Simulation summary

ordered Sn0.2Ge0.8Se0.4Te0.6 (Cm)
functional: PW91
remark: doubtful: it includes the strain energy of another functional's geometry
ΔHf: -0.15 eV per atom

2H-SiC, started as wurtzite
functional: LDA
ΔHf: -0.27 eV per atom
lab value: SiC (phase not stated): formation enthalpy = -65.3 kJ/mol (298 K)

Ba2BiNbO6 (P4/mmm)
functional: MACE-MPA-0 (machine-learned potential)
remark: without LO-TO splitting
highest-frequency Γ mode without LO–TO splitting: 672 cm-1

In4N3Sb (Pmm2)
functional: SevenNet-0 (machine-learned potential)
ΔHf: 0.19 eV per atom

NbW (R-3m)
functional: PBEsol
ρ: 13.54 g/cm3
average nearest-neighbour interatomic distance: 2.785 Å
unit cell dimension a: 2.785 Å
c-axis lattice parameter: 15.15 Å
closest interatomic contact involving tungsten: 2.785 Å

Bi2O2Se (I4/mmm), -2.4% uniaxial strain along [001]
functional: PBEsol
lowest zone-center optical phonon frequency (negative if imaginary): 56.76 cm-1

Ag2ZnIn2S5 (P3m1)
functional: PBE+D3(BJ)
ΔHf: -0.35 eV per atom

natroxalate (NaCO2), +1% uniaxial strain along [010]
functional: HSE06@PBE
calculated Eg: 5.18 eV

NaGaSSe (P-6m2)
functional: PBE+D3(BJ)
cell volume per atom: 24.7 Å^3/atom

delta′-Ti2N, -0.8% biaxial strain in the (001) plane
functional: PBEsol
DOS within ~0.2 eV of EF: 0.398 states/eV per atom
energy relative to the unstrained structure: 2.517 meV/atom
mean in-plane normal stress in the tension-positive convention: -4.113 GPa

La2ZrN2S2 (P-6m2)
functional: PBEsol
remark: doubtful: it includes the strain energy of another functional's geometry
ΔHf: -1.59 eV per atom

Cd2PI (P3m1), +1% uniaxial strain along [11-20]
functional: PBEsol
unit cell dimension a: 4.342 Å
c-axis lattice parameter: 7.552 Å
ρ: 5.114 g/cm3
average nearest-neighbour interatomic distance: 2.594 Å
distance from iodine to the closest atom in its first coordination shell: 2.970 Å
largest I–ligand distance in the first coordination shell: 2.977 Å